Simulation summary

InGaZnO4 quenched into the amorphous state at 270 K ps⁻¹, O atom (neighbours Zn at 1.89 Å (which has 4 O), Zn at 1.97 Å (5 O), In at 2.09 Å (6 O)), quenched structure 2, no defects, broadening of 1 eV, energy axis shifted so the ZnO peak matches experiment / r2SCAN with a full core hole (remark: not checked against measurements; a learned potential made the glass) / O K-edge σ_abs at peak 1 of 3: 0.84 Mb / O K-edge absorption cross section at the 2nd of 3 peaks: 0.93 Mb / O K-edge XAS peak height (absolute cross section, 3rd of 3 peaks): 0.39 Mb
methylated amorphous SiO2 as a model for SiOCH, with 2.8 Si–CH3 nm⁻² and 1.4 OH nm⁻², reaction PH3 → PH2* + H* (with the H going to the surface's O, opening one of the surface's Si-O bonds), 1.45 nm² supercell / ωB97M-V//r2SCAN+rVV10 (remark: r2SCAN+rVV10 missed its lab check on barriers; a lower path may exist; one patch of a glass that a learned potential made; the slab may have a lower form) / activation energy Ea referenced to the adsorbed state: 2.99 eV / transition-state energy referenced to the reactants at infinite separation: 2.57 eV